Crystal & System & Theory & Remark & Trap energy ET − EV for the +4/+3 transition, with respect to the a-InGaZn4O7 valence band [eV] & Trap energy ET − EV for the +3/+2 transition, with respect to the a-InGaZn4O7 valence band [eV] & Trap energy ET − EV for the +1/0 transition, with respect to the a-InGaZn4O7 valence band [eV] & Trap energy ET − EV for the 0/-1 transition, with respect to the a-InGaZn4O7 valence band [eV] \\
\hline
nitrogen substituting for oxygen near the interface of amorphous Al2O3 on amorphous InGaZn4O7 & 0.3 Å into the a-Al2O3 from interface 1 & HISS & one site in one model; a metastable level in HSE06; includes a wider rearrangement of the stack; the same calculation in HSE06 missed its lab check & 1.96 & 1.15 & 1.56 & 1.78 \\